DFT results

crystal  case  theory  remark  result
clean Cu(110)  MoO2Cl2 adsorbed on a full inhibitor layer of aniline (bound by aniline → C6H6N* + ½ H2; 3.7 per nm²), less one molecule per cell,, in-plane cell area 1.08 nm²  rev-vdW-DF2//r2SCAN+rVV10  not checked against measurements  adsorption energy for molecular (undissociated) adsorption, negative if favourable -2.14 eV
W(110) surface covered by half a monolayer of oxygen on triply coordinated sites in a (2×1) pattern  reaction Hf(NMe2)4 → C8H23HfN4* + H* (by C-H scission, on the surface's metal atoms; Hf(NMe2)4 = tetrakis(dimethylamido)hafnium) at a full inhibitor layer of aniline (bound by aniline → C6H6N* + ½ H2; 3.5 per nm²), less one molecule per cell,, in-plane cell area 1.70 nm²  r2SCAN+rVV10  not checked against measurements  ΔE‡ relative to the separated reactants -0.73 eV; barrier height measured from the adsorbed state 0.41 eV; change in transition-state energy on inhibition, inhibited minus uninhibited, most favourable site on each surface 1.67 eV
amorphous HfO2 with 6.7 OH/nm²  reaction [C6H5N]H* + Y(MeCp)3 → [C6H5N]Y(MeCp)2* + MeCpH (Y(MeCp)3 = tris(methylcyclopentadienyl)yttrium) at a full inhibitor layer of aniline (bound by aniline + OH* → C6H6N* + H2O; 4.2 per nm²), less one molecule per cell,, in-plane cell area 1.19 nm²  r2SCAN+rVV10  an unconfirmed saddle; one patch of a glass that a learned potential made  q_Bader of the reacting N atom at the transition state -1.41 e; q_Bader of the reacting H atom at the transition state 0.24 e; q_Bader of the reacting Y atom at the transition state 2.00 e; q_Bader of the reacting C atom at the transition state -0.22 e
amorphous Si3N4 with 4.3 NH2 and 4.3 NH per nm²  H2O adsorbed on a full inhibitor layer of 2,2,6,6-tetramethyl-3,5-heptanedione (enol) (bound by Hthd + NH2* → C11H19O2* + NH3; 1.7 per nm²), 1.16 nm² cell  r2SCAN+rVV10  this method missed its lab check on layers' densities and losses; one patch of a glass that a learned potential made; the slab has a lower form  adsorption energy for molecular (undissociated) adsorption, negative if favourable -0.39 eV
clean Co(0001)  reaction HfCl4 → HfCl3* + Cl* at a full inhibitor layer of trimethoxy(propyl)silane (bound by Si(nPr)(OMe)3 → SiC6H15O3* + ½ H2; 1.4 per nm²), less one molecule per cell,, 1.47 nm² slab cell, gas phase at 10 Pa  transition-state theory on r2SCAN+rVV10  not checked against measurements; from a constrained structure, not a true saddle; with estimated vibrations  log10(ν / s⁻¹) of the reaction out of the adsorbed state at 250 °C 13.1; log10 of the first-order rate constant for reaction of the adsorbed species, in s⁻¹, at 250 °C 12.0
TiN (100), bare  reaction [C3H7O]* + Ru(tmm)(CO)3 → [C3H7O]Ru(tmm)(CO)2* + CO (Ru(tmm)(CO)3 = tricarbonyl(trimethylenemethane)ruthenium) at a full inhibitor layer of isopropanol (bound by iPrOH → C3H7O* + ½ H2; 5.0 per nm²), less one molecule per cell,, in-plane cell area 1.78 nm²  rev-vdW-DF2//r2SCAN+rVV10  not checked against measurements; from a constrained structure, not a true saddle; its electronic state is in doubt; other bonds change too  barrier height measured from the adsorbed state 3.82 eV
dried amorphous SiO2 surface exposing strained Si sites (free OH density 1.4 nm⁻²)  reaction Hf(MeCp)2Me(OMe) → Hf(MeCp)2(OMe)* + Me* (opening one of the surface's Si-O bonds; Hf(MeCp)2Me(OMe) = methoxo(methyl)bis(methylcyclopentadienyl)hafnium), in-plane cell area 1.45 nm²  r2SCAN+rVV10  one patch of a glass that a learned potential made; the slab has a lower form  Hf–O separation at the saddle point for the bond that forms 2.22 Å; C–Si separation at the saddle point for the bond that forms 2.52 Å; Hf–C separation at the saddle point for the bond that breaks 2.37 Å; O–Si separation at the saddle point for the bond that breaks 1.73 Å; lower bound on the magnitude of the imaginary vibrational frequency at the transition state 199 cm^-1; zero-point energy correction to the transition-state energy relative to the separated reactants 0.12 eV
wurtzite-type CoO(0001) surface with a bridging OH coverage of 5.7 nm⁻² (model of the native oxide of Co)  reaction O-H* + HfCp(NMe2)3 → O-Hf(C5H5)(NMe2)2* + HNMe2 (HfCp(NMe2)3 = (cyclopentadienyl)tris(dimethylamido)hafnium), 1.40 nm² slab cell, gas phase at 10 Pa  transition-state theory on HSE06-D3(BJ)//r2SCAN+rVV10  not checked against measurements; an upper limit  activation energy from the local Arrhenius slope for gaseous product desorption at 250 °C 0.43 eV; base-10 logarithm of the product desorption rate constant in s⁻¹ at 250 °C 12.4
clean Ru(0001)  reaction Ru(tmm)(CO)3 → C7H5O3Ru* + H* (by C-H scission; Ru(tmm)(CO)3 = tricarbonyl(trimethylenemethane)ruthenium) at a full inhibitor layer of CF3C2H4SH (bound by CF3C2H4SH → C3H4SF3* + ½ H2; 5.7 per nm²), in-plane cell area 1.57 nm²  r2SCAN+rVV10  not checked against measurements; a surface atom is drawn up, over an unknown barrier; from a constrained structure, not a true saddle  ΔE‡ relative to the separated reactants 7.04 eV; barrier height measured from the adsorbed state 7.35 eV; change in transition-state energy on inhibition, inhibited minus uninhibited, most favourable site on each surface 10.67 eV
bare Mo(110) versus bare amorphous HfO2  initial uptake of MoF6 with no inhibitor, precursor at 10 Pa  transition-state theory on rev-vdW-DF2//r2SCAN+rVV10 (no better than guessing on published processes)  this method missed its lab check on sticking probabilities; first steps on ideal surfaces, not a film's selectivity; one patch of a glass that a learned potential made; this approach missed its lab check on selectivity; uptake on Mo(110) may be too high; uptake on bare HfO2 may be too high  log10 uptake-rate ratio, Mo(110) vs. bare HfO2, at 250 °C 0.0; log10 uptake-rate ratio, Mo(110) vs. bare HfO2, at 400 °C 0.0; log10 uptake-rate ratio, Mo(110) vs. bare HfO2, at 550 °C 0.0
Si(100)-(2×1), with one NH2 and one H on each dimer, and every NH2 on the same side of the row  reaction Si-H* + MoO2Cl2 → Si-(MoO2Cl2·H)*, 1.18 nm² cell, gas at 10 Pa  transition-state theory on HSE06-D3(BJ)//r2SCAN+rVV10  r2SCAN+rVV10 missed its lab check on sticking probabilities; an approximate top, which may be no true saddle; the product can fall back, so it assumes a further step that takes 1 s  lg(r_net / s⁻¹) per site, competing pathways excluded, T = 150 °C 1.4; lg(r_net / s⁻¹) per site, competing pathways excluded, T = 250 °C -0.7; lg(r_net / s⁻¹) per site, competing pathways excluded, T = 350 °C -3.0; lg(r_net / s⁻¹) per site, competing pathways excluded, T = 450 °C -4.6